According to PET-OMat-S (machine-learned potential), neutral V(N) in scandium nitride (Sc3N2) (P-3m1, no. 164) (Sc-rich environment, 35 atoms per supercell) has an E_form of 0.49 eV.
According to vdW-DF2, neutral V(Au) in La-Au-Bi compound LaAuBi (P6_3/mmc, no. 194) (36-atom cell, chemical potentials of the pure elements) (remark: doubtful: it includes the strain energy of another functional's geometry) has an E_form of 0.13 eV.
According to optPBE-vdW, a neutral Ge interstitial in CoNbGe2 (P4/nmm) (32-atom cell, from the pure elements) (remark: doubtful: it includes the strain energy of another functional's geometry) has an E_form of 5.34 eV.
At the r2SCAN+SOC level, neutral Zn(Pd) (site 3 of 3) in Ba-Pd-Zn-Ga compound Ba2Pd4Zn3Ga (P-4m2, no. 115) (30-atom cell, chemical potentials of the pure elements) (remark: doubtful: it includes the strain energy of another functional's geometry) shows an E_form of 1.05 eV.
According to DFT-HSE06, neutral V(Ga) (site 2 of 5) in Ba-In-Ga compound Ba2InGa7 (P-4m2, no. 115) (30-atom cell, chemical potentials of the pure elements) (remark: doubtful: it includes the strain energy of another functional's geometry) has an E_form of 0.81 eV.
According to PET-OMat-S+D3(BJ) (machine-learned potential), neutral In(Te) (next to 2 In, 1 La and 3 Sr) in strontium lanthanum indium telluride (Sr2LaInTe4) (P2/m, no. 10) (32-atom cell, chemical potentials of the pure elements) has an E_form of 3.17 eV.
According to DFT-PBEsol, neutral Au(Zn) in Ca-Au-Zn compound CaAu6Zn6 (P6/mmm, no. 191) (39-atom cell, chemical potentials of the pure elements) has an E_form of 0.19 eV.
At the MS0 level, a neutral H interstitial in Fr2PdH6 (Fm-3m) (36-atom cell, from the pure elements) (remark: doubtful: it includes the strain energy of another functional's geometry) shows an E_form of 2.22 eV.
At the DFT-r2SCAN level, neutral V(Cu) in Mg-Ti-Cu compound MgTiCu4 (F-43m, no. 216) (24-atom cell, chemical potentials of the pure elements) shows an E_form of 1.41 eV.
At the DFT-PBEsol level, neutral V(Ca) in barium calcium copper silicide (BaCaCu2Si2) (P-3m1, no. 164) (24-atom cell, chemical potentials of the pure elements) shows an E_form of 3.94 eV.
According to optPBE-vdW, neutral Zr(Pd) in Zr-Co-Pd compound Zr4CoPd (P4/mcc, no. 124) (24-atom cell, chemical potentials of the pure elements) (remark: doubtful: it includes the strain energy of another functional's geometry) has an E_form of 2.51 eV.
At the DFT-HSE06 level, neutral V(Sb) (site 3 of 7) in In4Ga4PSb7 (Pm, no. 6) (32-atom cell, chemical potentials of the pure elements) (remark: doubtful: it includes the strain energy of another functional's geometry) shows an E_form of 2.58 eV.
According to DFT-PBEsol, a neutral Ti vacancy (next to 8 Ni and 6 Ti) in Ti3MoNi2 (P4/mmm) (24-atom cell, from the pure elements) has an E_form of 2.51 eV.
According to DFT-PBEsol, neutral Ti(Sr) in strontium titanium ruthenium oxide (Sr2TiRuO6) (Fm-3m, no. 225) (40-atom cell, chemical potentials of the pure elements) has an E_form of 1.26 eV.
According to DFT-r2SCAN, neutral P(Sb) (site 1 of 2) in Al5P2Sb3 (Imm2, no. 44) (30-atom cell, chemical potentials of the pure elements) has an E_form of -0.81 eV.
According to DFT-PBEsol, neutral V(S) in a sheet of germanium monosulfide (Ge-rich environment, 32 atoms per supercell) has an E_form of 1.75 eV.
According to r2SCAN+SOC, neutral Ga(Nb) in Nb-Zn-Ga compound NbZn2Ga (P4/mmm, no. 123) (32-atom cell, chemical potentials of the pure elements) has an E_form of 2.81 eV.
At the PET-OMat-S (machine-learned potential) level, neutral V(Ge) (5-fold site) in lanthanum gold silver germanide (La2Au4AgGe3) (P-4m2, no. 115) (30-atom cell, chemical potentials of the pure elements) shows an E_form of 0.55 eV.
According to optB88-vdW, a neutral Si vacancy in Nb2VSi2 (P4/mbm) (30-atom cell, from the pure elements) (remark: doubtful: it includes the strain energy of another functional's geometry) has an E_form of 2.10 eV.
According to DFT-r2SCAN, a neutral Pd-on-Ca antisite in Ca2Pd4InSb3 (P-4m2) (30-atom cell, from the pure elements) has an E_form of 3.10 eV.
At the DFT-HSE06 level, neutral V(Hg) (next to 4 S) in Hg2Zn5S6Se (P1, no. 1) (28-atom cell, chemical potentials of the pure elements) (remark: doubtful: it includes the strain energy of another functional's geometry) shows an E_form of 3.56 eV.
According to r2SCAN+rVV10, a neutral Al-on-Mn antisite in Mn2AgAl3 (P4/mmm) (24-atom cell, from the pure elements) (remark: doubtful: it includes the strain energy of another functional's geometry) has an E_form of 0.71 eV.
At the SevenNet-l3i5 (machine-learned potential) level, neutral O(i) in calcium magnesium oxide (CaMg3O4) (Pmmm, no. 47) (32-atom cell, chemical potentials of the pure elements) shows an E_form of 0.96 eV.
At the AM05 level, neutral V(Ta) (site 1 of 2) in hafnium tantalum titanium oxide (HfTa2TiO8) (Cm, no. 8) (36-atom cell, chemical potentials of the pure elements) (remark: doubtful: it includes the strain energy of another functional's geometry) shows an E_form of 0.93 eV.